Calculations on the gas-phase reaction Cu(OEt) → Cu(OH) + C2H4 with transition-state theory on CCSD(T)//PBE0-D3(BJ) (remark: not checked against measurements) yield a lg(k∞/s⁻¹) at T = 200 °C of -11.5, a lg(k∞/s⁻¹) at T = 300 °C of -7.2 and a lg(k∞/s⁻¹) at T = 400 °C of -4.1. With transition-state theory on PBE0-D3(BJ), we obtain for the gas-phase reaction ZrCp2(NMe2)2 → ZrCp2H(NMe2) + MeN=CH2 (remark: not checked against measurements) a lg(k∞/s⁻¹) at T = 200 °C of -9.1, a lg(k∞/s⁻¹) at T = 300 °C of -5.2 and a lg(k∞/s⁻¹) at T = 400 °C of -2.5. Calculations on the gas-phase reaction Si(OEt)4 → SiH(OEt)3 + MeCHO with transition-state theory on PBE0-D3(BJ) (remark: not checked against measurements) yield a lg(k∞/s⁻¹) at T = 200 °C of -19.4, a lg(k∞/s⁻¹) at T = 300 °C of -13.6 and a lg(k∞/s⁻¹) at T = 400 °C of -9.6. With transition-state theory on ωB97M(2)//PBE0-D3(BJ), we obtain for the gas-phase reaction PH2(NCO) → PH + HNCO (remark: not checked against measurements; the products need a change of spin) a lg(k∞/s⁻¹) at T = 200 °C of -16.6, a lg(k∞/s⁻¹) at T = 300 °C of -11.3 and a lg(k∞/s⁻¹) at T = 400 °C of -7.5. With transition-state theory on PBE0-D3(BJ), we obtain for the gas-phase reaction ZnH(NEtMe) → ZnH(NHMe) + C2H4 (remark: not checked against measurements) a lg(k∞/s⁻¹) at T = 200 °C of -15.8, a lg(k∞/s⁻¹) at T = 300 °C of -10.6 and a lg(k∞/s⁻¹) at T = 400 °C of -7.0. With transition-state theory on CCSD(T)//PBE0-D3(BJ), we obtain for the gas-phase reaction Hf(OMe)3(OtBu) → Hf(OH)(OMe)3 + Me2C=CH2 (remark: not checked against measurements) a lg(k∞/s⁻¹) at T = 200 °C of -15.9, a lg(k∞/s⁻¹) at T = 300 °C of -10.7 and a lg(k∞/s⁻¹) at T = 400 °C of -7.1. With transition-state theory on ωB97M(2)//PBE0-D3(BJ), we obtain for the gas-phase reaction P(NEt2)3 → PH(NEt2)2 + EtN=CHMe (remark: not checked against measurements) a lg(k∞/s⁻¹) at T = 200 °C of -16.1, a lg(k∞/s⁻¹) at T = 300 °C of -10.9 and a lg(k∞/s⁻¹) at T = 400 °C of -7.2. With transition-state theory on ωB97M(2)//PBE0-D3(BJ), we obtain for the gas-phase reaction Hf(NMe2)3(O2CH) → HfH(NMe2)3 + CO2 (remark: not checked against measurements) a lg(k∞/s⁻¹) at T = 200 °C of -7.0, a lg(k∞/s⁻¹) at T = 300 °C of -3.4 and a lg(k∞/s⁻¹) at T = 400 °C of -0.9. Calculations on the gas-phase reaction IrHCl2 → IrCl + HCl with transition-state theory on CCSD(T)//PBE0-D3(BJ) (remark: not checked against measurements; the saddle lies below the separated products; spin-orbit coupling is treated only roughly; the program warned about an electronic state) yield a lg(k∞/s⁻¹) at T = 200 °C of -6.8, a lg(k∞/s⁻¹) at T = 300 °C of -2.8 and a lg(k∞/s⁻¹) at T = 400 °C of 0.0. Calculations on the gas-phase reaction AsH2(OEt) → AsH2(OH) + C2H4 with transition-state theory on PBE0-D3(BJ) (remark: not checked against measurements) yield a lg(k∞/s⁻¹) at T = 200 °C of -14.3, a lg(k∞/s⁻¹) at T = 300 °C of -9.3 and a lg(k∞/s⁻¹) at T = 400 °C of -5.8. Calculations on the gas-phase reaction HfEt4 → HfHEt3 + C2H4 with transition-state theory on r2SCAN-D4//PBE0-D3(BJ) (remark: not checked against measurements; the saddle lies below the separated products) yield a lg(k∞/s⁻¹) at T = 200 °C of -1.0, a lg(k∞/s⁻¹) at T = 300 °C of 1.3 and a lg(k∞/s⁻¹) at T = 400 °C of 3.0. With transition-state theory on ωB97M(2)//PBE0-D3(BJ), we obtain for the gas-phase reaction ZnH(OtBu) → ZnH(OH) + Me2C=CH2 (remark: not checked against measurements) a lg(k∞/s⁻¹) at T = 200 °C of -14.0, a lg(k∞/s⁻¹) at T = 300 °C of -9.1 and a lg(k∞/s⁻¹) at T = 400 °C of -5.6.